Computed values

1. Rb3Ag (C2/m, #12): a search for other structures (r2SCAN, from learned potentials' guesses) energy of the lowest-lying other polymorph found by crystal structure prediction with respect to the given structure -1 meV per atom
2. double perovskite Ba2MgTeO6: HSE06 theoretical Eg^dir 4.10 eV, theoretical Eg (with SOC) 4.10 eV, ρ_calc 6.48 g/cm³, signed distance to the hull of all other phases (positive above) -63 meV per atom
3. CaDy3Ni6P6O2 (P4mm, #99): r2SCAN ρ_calc 7.05 g/cm³, signed distance to the hull of all other phases (positive above) 35 meV per atom, total density of states (TDOS) at EF 0.37 per eV per atom
4. Be2Mn2Al3Rh5Se16 (P2): r2SCAN net spin moment 0.00 μB/atom